Calculated properties

1. Co3NiSi8 (Pmmm, no. 47), +2% uniaxial strain parallel to [001]: SevenNet-l3i5 (machine-learned potential) E(ε) − E(0) 1.919 meV atom⁻¹, uniaxial tensile stress (negative in compression) 2.482 GPa
2. LaScTa2O8 (Cm), +0.75% uniaxial strain along [001]: DFT (PBEsol) E(ε) − E(0) 0.224 meV atom⁻¹, uniaxial tensile stress (negative in compression) 0.948 GPa
3. WMo3S7Se (P3m1, no. 156), biaxial ε∥ = +2%, (0001) plane: r2SCAN+rVV10 E(ε) − E(0) 12.62 meV atom⁻¹, average in-plane stress (tensile positive) 5.333 GPa
4. Ge4ScBi3Te10 (Pm), -0.75% biaxial strain in the (001) plane: r2SCAN meta-GGA (remark: doubtful) E(ε) − E(0) 1.183 meV atom⁻¹